Computed values

With hybrid DFT (HSE06), we obtain for the Va_Zn× defect (next to 2 Ni and 8 Zn) in HfNiZn₁₁ (P1̄) (relative to the pure elements, supercell of 26 atoms) (remark: doubtful: it includes the strain energy of another functional's geometry) a formation energy E_f of 0.96 eV.
Calculations on the (1 1 0) surface of Sr₃BeN₂O (P4/mmm) (slab thickness = 5.3 Å) with DFT (r2SCAN) yield a surface energy per unit area of 0.59 J/m².
With SevenNet-0 (machine-learned potential), we obtain for SrAgZn2In (Imm2) (remark: without LO-TO splitting) a highest optical phonon frequency at Γ of 146 cm-1.
With hybrid DFT (HSE06), we obtain for the S_Br defect (next to 1 Pd) in Cs₂PdHgBr₆ (I4/mmm) (on 1 of 24 sublattice sites) a net magnetic moment of the simulation cell (spin only) of 1 μB and a maximum site-projected spin moment of 0.560 μB.
Calculations on NaLi₂Ca₆N₃Te₃ (C2/m) with hybrid DFT (HSE06) yield a mass density of 3.718 g/cc, a mean nearest-neighbor separation of 2.482 Å, a lattice constant a of 11.21 Å, a cell length b of 6.876 Å, a c-axis length of 8.170 Å and an angle β between the conventional lattice vectors a and c of 95.18 °.
As measured, bulk Ti0.625Mo0.375 (alloy, bcc, Im-3m) has a band gap of 0 eV (a metal, no gap). With hybrid DFT (HSE06), we obtain for the (1 1 0) surface of Ti₅Mo₃ (P4/mmm) (slab thickness = 4.5 Å) a theoretical band gap of 0.00 eV.
Calculations on the (11-20) surface of Pd2NiAu (R-3m) (6.9 Å film) with hybrid DFT (HSE06) (remark: doubtful: the cells may be in different spin or electronic states, so their differences needn't come from the stated change) yield a workfunction of 4.61 eV.
With MACE-MPA-0 (machine-learned potential), we obtain for the (0 0 1) surface of rocksalt tin(II) selenide (slab thickness = 14.9 Å) a surface energy per unit area of 0.18 J/m².
Calculations on the Sb_Ge defect in LaYGeSe (R3m) (on 1 of 7 sublattice sites) with DFT (PBEsol) yield a substitution energy of -0.78 eV.
Calculations on a free-standing 2D crystal of Sn₂Te₃ (R3̄m) (1 layer thick) with DFT (PBEsol) (remark: doubtful) yield a workfunction of 4.86 eV.
Calculations on the (0 1 0) surface of Sr₆SeTe₅ (C2/m) (slab thickness = 13.9 Å) with GW (G0W0@PBEsol) yield a theoretical direct gap Eg,dir of 3.058 eV.
Calculations on the (1 0 0) surface of Ca₆AgGa₅ (Cmmm) (slab thickness = 7.7 Å) with hybrid DFT (HSE06) (remark: doubtful: the cells may differ in a second way, such as a distortion that only some of them made, so their differences needn't come from the stated change) yield a N(E) within ~0.2 eV of EF of 0.486 states/eV per atom.
Calculations on ScFe3 (R-3m) with DFT (r2SCAN) yield a lattice constant a of 4.976 Å and a c-axis length of 23.89 Å.
With OFR2, we obtain for Cd substituting for Ag in Zr4Ag (I4/mmm) (1 in 5) (remark: doubtful: it includes the strain energy of another functional's geometry) a substitution energy of -0.02 eV.
With PET-OMAD-S (machine-learned potential), we obtain for Mg₂AgInSe₄ (Cm) an E_form of -0.77 eV atom⁻¹.
In experiments on undoped CuSbS2 (Pnma), the band gap is 1.5 eV. Calculations on Mn substituting for Sb in chalcostibite CuSbS2 (Pnma) (1 in 8) with r2SCAN+rVV10 yield a theoretical widest band gap in the vicinity of the Fermi level of 0.716 eV and a theoretical highest occupied to lowest unoccupied eigenvalue gap of 0.000 eV.
Calculations on Sb2Te2Se (Cm) with HSE06+D3(BJ) (remark: doubtful: it includes the strain energy of another functional's geometry) yield a formation energy referenced to the R3̄m phases of Sb₂Te₃ and Sb₂Se₃ of 11.87 meV/atom.
Calculations on the Sc_Sn defect in Sn₂TiO₄ (P4₂/mbc) (on 1 of 8 sublattice sites) with SevenNet-l3i5 (machine-learned potential) yield a substitution energy of -3.25 eV.
Calculations on iron(III) titanate (C2/c) with hybrid DFT (HSE06) yield a lattice constant a of 10.14 Å, a cell length b of 5.001 Å and a c-axis length of 7.026 Å.
Calculations on the Ga_Cd defect in CdHgZn₂S₄ (Pm) (on 1 of 4 sublattice sites) with DFT (PBEsol) yield a substitution energy of 0.56 eV.
Calculations on a neutral Ni-on-Ga antisite (site 2 of 3) in Ni4AuGa3 (P4/mmm) (32-atom cell, from the pure elements) with PET-OMat-S (machine-learned potential) yield a formation energy E_f of 0.86 eV.
Calculations on the Zr_Pd× defect in Zr₂PtPdCu₂In₂ (P4̄m2) (relative to the pure elements, supercell of 32 atoms) with optB88-vdW (remark: doubtful: it includes the strain energy of another functional's geometry) yield a formation energy E_f of 2.98 eV.
Experiment gives SnO2 (P42/mnm) an ionisation energy of 7.9 eV. With LAK, we obtain for the (0 0 1) surface of stannic oxide (Fd3̄m) (slab thickness = 11.2 Å) an IP of 6.53 eV.
Calculations on the (112̄0) surface of Nb₂AuC (R3m) (slab thickness = 7.8 Å) with BLYP yield a N(E) within ~0.2 eV of EF of 0.740 states/eV per atom.
With DFT (r2SCAN), we obtain for WNi₂Pt₄Cu₅ (Cm) a Pt–neighbour distance averaged over the 12 closest atoms of 2.655 Å and a Ni–neighbour distance averaged over the 12 closest atoms of 2.628 Å.
In experiments on undoped ZnO (P63mc), the band gap is 3.2 eV (bulk). With DFT (PBEsol), we obtain for the Se_O defect in rocksalt zinc(II) oxide (Fm3̄m) (on 1 of 27 sublattice sites) a theoretical widest band gap in the vicinity of the Fermi level of 0.499 eV and a theoretical highest occupied to lowest unoccupied eigenvalue gap of 0.499 eV.
Calculations on the Nb_Al× defect (next to 8 Al, 2 Mo, 1 Nb and 1 Ti) in TiNbMo₂Al₁₂ (I4/mmm) (32 atoms per supercell) with DFT (r2SCAN) yield an average outward relaxation of the first-neighbor shell around the defect of 0.013 Å and a largest host-atom relaxation distance of 0.148 Å.
Calculations on Nb substituting for Ga in FeCo2Ga (Fm-3m) (1 in 8) with DFT (PBEsol) yield a substitution energy of 1.01 eV.
With vdW-DF3-opt1, we obtain for the (11-20) surface of HfTaVC2 (R3m) (9.3 Å film) a N(E) within ~0.2 eV of EF of 0.531 states/eV per atom.
With r2SCAN+SOC, we obtain for the Pb_In defect in Au₂Zn₂In (I4/mmm) (on 1 of 5 sublattice sites) (remark: doubtful: it includes the strain energy of another functional's geometry) a substitution energy of 0.16 eV.
Calculations on Zr₄MoW₃Si₄ (C2/m) with DFT (PBEsol) yield an atomic volume of 16.9 A^3/atom.
Calculations on Al₃B₂P₄As (Cm) with hybrid DFT (HSE06) yield a theoretical widest band gap in the vicinity of the Fermi level of 1.224 eV and a theoretical highest occupied to lowest unoccupied eigenvalue gap of 1.224 eV.